- Eu3Ge13Os4 (Pm-3n): r²SCAN modulus of the Eu atomic spin moment with SO coupling 6.62 μ_B
- Ag4CaLa (F-43m): r²SCAN volume-normalised absorption cross-section of a small spherical particle in water over 400–700 nm 33 μm²/μm³, volume-normalised absorption cross-section of a small spherical particle in water over 700–1350 nm 5.4 μm²/μm³
- H2MnTe2 (C2/m): r²SCAN+rVV10 color coordinate L* 68, a* -9, b* value 11, C* value in CIELAB color space 15
- CuIn5 (I4/mcm): r²SCAN mean Bader atomic volume of copper 16.5 Å^3, mean Bader atomic volume of indium 24.7 Å^3